Computed values

crystal, symmetry, theory, result
Cu1 Ge1 Ho3 S7, P63, r2SCAN shifted to the HSE06 gap, refractive index at long wavelengths 2.60; electronic permittivity 6.76; refractive index at 589 nm 2.76; birefringence at long wavelengths 0.043; birefringence at 589 nm 0.062; Abbe number 13
K1 O8 Pa1 V2, P-3m1, r2SCAN shifted to the HSE06 gap, refractive index at long wavelengths 1.89; electronic permittivity 3.57; refractive index at 589 nm 1.94; birefringence at long wavelengths 0.082; birefringence at 589 nm 0.080; Abbe number 22
Ba1 Ca1 Mn1 S3, Cmcm, r2SCAN+rVV10 shifted to the HSE06 gap, refractive index at long wavelengths 2.22; electronic permittivity 4.92; refractive index at 589 nm 2.32; birefringence at long wavelengths 0.050; birefringence at 589 nm 0.068; Abbe number 15
Bi1 P2 S7 Tl1, P21/c, r2SCAN shifted to the HSE06 gap, refractive index at long wavelengths 2.55; electronic permittivity 6.53; refractive index at 589 nm 2.74; birefringence at long wavelengths 0.088; birefringence at 589 nm 0.128; Abbe number 10
N4 P1 Tb1 Zn2, I-42m, r2SCAN shifted to the HSE06 gap, refractive index at long wavelengths 2.35; electronic permittivity 5.52; refractive index at 589 nm 2.42; birefringence at long wavelengths 0.097; birefringence at 589 nm 0.105; Abbe number 25
CsBi2Cl7, Cmmm, r2SCAN shifted to the HSE06 gap + spin-orbit coupling, refractive index at long wavelengths 2.20; electronic permittivity 4.83; refractive index at 589 nm 2.66; birefringence at long wavelengths 0.161; birefringence at 589 nm 0.722; onset of direct absorption at 1 per μm 2.11 eV
Fe1 O6 Sn1 W1, C2/c, r2SCAN+U shifted to the HSE06 gap, refractive index at long wavelengths 2.35; electronic permittivity 5.51; refractive index at 589 nm 2.61; birefringence at long wavelengths 0.189; birefringence at 589 nm 0.439; onset of direct absorption at 1 per μm 1.96 eV
CsCuH2F8, C2/m, r2SCAN shifted to the HSE06 gap, refractive index at long wavelengths 1.72; electronic permittivity 2.96; refractive index at 589 nm 1.86; birefringence at long wavelengths 0.037; birefringence at 589 nm 0.064; onset of direct absorption at 1 per μm 2.85 eV